Simulation summary

r2SCAN run on CuAu-ordered GaAlAs2, Pd on the Ga site, ordered phase of the alloy finished: distance from the Pd atom to its nearest neighbour, As (charge -2) = 2.45 Å, displacement of the Pd atom from the lattice site (charge -2) = 0.03 Å
r²SCAN+rVV10 run on In3AlAs4 (space group P-43m, cubic), Pd on the Al site, ordered phase of the alloy finished: distance from the Pd atom to its nearest neighbour, As (charge +2) = 2.42 Å, displacement of the Pd atom from the lattice site (charge +2) = 0.07 Å